Simulation summary

With r2SCAN+rVV10, we obtain for wurtzite Ga0.75Sc0.25N with Y on 2.08% of the cation sites (stress-free, one quasi-random Ga35Sc12YN48 cell) an effective coordination number of N of 3.9 and a mean bond length of N of 1.983 Å.
Calculations on layered hexagonal (held flat) Al0.67Sc0.33N with Ga on 33.3% of the cation sites (stress-free, one quasi-random Sc16Al16Ga16N48 cell) with r2SCAN+rVV10 yield an effective coordination number of N of 4.4 and a mean bond length of N of 2.027 Å.